bilayer of WSSe (S-W-Se from the bottom) on WSSe (Se-W-S from the bottom) with its upper layer shifted 5/12 of the cell's long diagonal from AbA AbA stacking, under a vertical pressure of 8 GPa, sites lettered from the bottom, anions in capitals, AbA BcB is at 1/3 by r²SCAN+rVV10 (remark: not checked against measurements) → energy (enthalpy) relative to AbA BcB stacking 31.68 meV per unit cell, interlayer spacing between the facing atomic planes 2.636 Å, electrostatic potential step (vacuum above minus below) -106.2 mV
bilayer of MoSSe (S-Mo-Se from the bottom) on MoSSe (Se-Mo-S from the bottom) with its upper layer shifted 5/12 of the cell's long diagonal from AbA AbA stacking, under a vertical pressure of 1 GPa, sites lettered from the bottom, anions in capitals, AbA BcB is at 1/3 by r²SCAN+rVV10 (remark: not checked against measurements) → energy (enthalpy) relative to AbA BcB stacking 12.30 meV per unit cell, interlayer spacing between the facing atomic planes 3.005 Å, electrostatic potential step (vacuum above minus below) -53.5 mV